Computed values

crystal; space group; case; theory; result
TiO2; Pmn21; at the lattice parameters of HfO2; DFT (PBEsol); "⟨dNN⟩ 1.911 Å; ⟨dNN⟩ (Ti site, 7-fold coordination) 2.175 Å"
beta-Sn; I41/amd; +2.4% biaxial strain in the (100) plane, other dimensions held; DFT (r2SCAN); "⟨dNN⟩ 3.085 Å; shortest Sn–neighbor distance in the first coordination shell 3.085 Å; longest Sn bond length in the first coordination shell 3.272 Å"
Tl2MoO2S2; C2/c; at the lattice parameters of K2MoO2S2; hybrid DFT (HSE06); "⟨dNN⟩ 2.184 Å; ⟨dNN⟩ (Tl site, 3-fold coordination) 2.879 Å"
GeNi3Si2; P4mm; at the lattice parameters of PtNi3Si2; DFT (r2SCAN); "⟨dNN⟩ 2.371 Å; ⟨dNN⟩ (Ge site, 13-fold coordination) 2.737 Å"
ZB InP; -; [110], [001] shear strain component = +1.2%; DFT (r2SCAN); "⟨dNN⟩ 2.552 Å; shortest P–neighbor distance in the first coordination shell 2.552 Å; longest P bond length in the first coordination shell 2.562 Å"
Fe4Ag5; I4/mmm; at the lattice parameters of Fe4Pt5; DFT (r2SCAN); "⟨dNN⟩ 2.506 Å; ⟨dNN⟩ (Ag site, 12-fold coordination) 2.764 Å"
Co4Ti3Al; Im-3m; on the lattice of Co4Ti3Fe; DFT (r2SCAN); "⟨dNN⟩ 2.555 Å; ⟨dNN⟩ (Al site, 8-fold coordination) 2.555 Å"
ScNaSe2; R3m; at the lattice parameters of ScAgSe2; hybrid DFT (HSE06); "⟨dNN⟩ 2.652 Å; ⟨dNN⟩ (Na site, 4-fold coordination) 2.757 Å"
TaSe2H; R3m; on the lattice of TaS2H; HSE06+D3; "⟨dNN⟩ 2.248 Å; ⟨dNN⟩ (Se site, 6-fold coordination) 2.592 Å"
BaZrO3; I4/mcm; ε_biax = +3% in the (001) plane, all other strains zero; DFT (PBEsol); "⟨dNN⟩ 2.293 Å; shortest Zr–neighbor distance in the first coordination shell 2.095 Å; longest Zr bond length in the first coordination shell 2.148 Å"
Ir3Li; P4/mmm; at the lattice parameters of Ir3Zn; DFT (r2SCAN); "⟨dNN⟩ 2.687 Å; ⟨dNN⟩ (Li site, 12-fold coordination) 2.720 Å"
YSc2InN4; I-4m2; ε_biax = -2.4% in the (001) plane, all other strains zero; DFT (r2SCAN); "⟨dNN⟩ 2.241 Å; shortest Y–neighbor distance in the first coordination shell 2.278 Å; longest Y bond length in the first coordination shell 2.402 Å"